Simulation summary

HfTi$_2$N$_2$ (space group Immm), partner: Cu(111), face: (1 0 3) / r2SCAN+rVV10 / work of adhesion to Cu(111) by r2SCAN+rVV10 2.58 J/m² / wetting ratio with Cu(111) by r2SCAN+rVV10 0.69 / energy of the interface with Cu(111) by r2SCAN+rVV10 1.36 J/m²